DFT results

1. ordered Hf0.5Zr0.5MoN2 (R3m, no. 160): N12 density of states within about 0.2 eV of the Fermi energy 0.573 states/eV per atom